Calculated properties

* InGa5As6 (space group P-4m2, No. 115), substitutional zinc on the gallium site (Zn(Ga)) (site 3 of 3), 1 in 20: r²SCAN+D3(BJ)-ATM calculated largest energy gap near the Fermi level 0.625 eV, calculated E_LUMO − E_HOMO 0.000 eV
* LaY3Sc4O12 (space group Pm, No. 6), substitutional lead on the scandium site (Pb(Sc)) (site 2 of 2), 1 in 8: r²SCAN+rVV10 calculated largest energy gap near the Fermi level 1.977 eV, calculated E_LUMO − E_HOMO 0.039 eV
* Ge3STe2 (space group P1, No. 1), substitutional oxygen on the sulfur site (O(S)) (site 2 of 2), 1 in 8: hybrid DFT (HSE06) calculated largest energy gap near the Fermi level 0.848 eV, calculated E_LUMO − E_HOMO 0.848 eV
* HfPt2S3Se3, two-dimensional crystal: HSE12s calculated largest energy gap near the Fermi level 1.588 eV, calculated E_LUMO − E_HOMO 1.588 eV
* Cs4SrSn3Se9 (space group R3), neutral Cs vacancy (8-fold site), 34-atom cell: rSCAN calculated largest energy gap near the Fermi level 1.982 eV, calculated E_LUMO − E_HOMO 0.000 eV
* Ba2TeS4 (space group P21/m, No. 11): PBE0 calculated largest energy gap near the Fermi level 2.909 eV, calculated E_LUMO − E_HOMO 2.909 eV
* scheelite-type zirconium germanate, substitutional silicon on the germanium site (Si(Ge)), 25% Si: MN12-L calculated largest energy gap near the Fermi level 4.910 eV, calculated E_LUMO − E_HOMO 4.910 eV
* 21R-silicon carbide: GW (G0W0 from r²SCAN) calculated largest energy gap near the Fermi level 2.781 eV, calculated E_LUMO − E_HOMO 2.781 eV; vs expt.: band gap = 2.86 eV (21R, exciton energy gap, at 4.2 or 6 K)
* SnSi7Ge8 (space group P-4m2, No. 115), substitutional aluminum on the silicon site (Al(Si)) (site 3 of 4), 1 in 14: DFT (r2SCAN) calculated largest energy gap near the Fermi level 0.203 eV, calculated E_LUMO − E_HOMO 0.000 eV
* ScIn2N3 (space group Immm, No. 71): hybrid DFT (HSE06) calculated largest energy gap near the Fermi level 1.840 eV, calculated E_LUMO − E_HOMO 1.840 eV
* Na2B2Se7 (space group P-1), neutral B vacancy, 44-atom cell: hybrid DFT (HSE06) calculated largest energy gap near the Fermi level 1.089 eV, calculated E_LUMO − E_HOMO 1.089 eV, total spin magnetic moment of the cell 1 Bohr magnetons, max. atomic spin moment ms 0.353 Bohr magnetons
* NiTa2O6 (space group P42/mnm), Fe substituting for Ni, 1 in 4: DFT (PBEsol) calculated largest energy gap near the Fermi level 0.632 eV, calculated E_LUMO − E_HOMO 0.000 eV